First-principles data

| formula | symmetry | case | functional | remark | result |
|---|---|---|---|---|---|
| bixbyite indium sesquioxide | - | Ag in an interstitial position, in the most stable geometry along its diffusion pathway | GGA-PBEsol | not checked against measurements | lowest principal value of the elastic dipole (positive if it expands the crystal) (charge +1, Fermi level at the valence band top) 13.3 eV; middle principal value of the elastic dipole (positive if it expands the crystal) (charge +1, Fermi level at the valence band top) 15.7 eV; highest principal value of the elastic dipole (positive if it expands the crystal) (charge +1, Fermi level at the valence band top) 15.7 eV |
| theta-Al2O3 | C2/m | Hf on Al's site, in its lowest form at each charge | r2SCAN meta-GGA | not checked against measurements | lowest principal value of the elastic dipole (positive if it expands the crystal) (charge -1, Fermi level at the valence band top) 11.9 eV; middle principal value of the elastic dipole (positive if it expands the crystal) (charge -1, Fermi level at the valence band top) 17.3 eV; highest principal value of the elastic dipole (positive if it expands the crystal) (charge -1, Fermi level at the valence band top) 19.2 eV |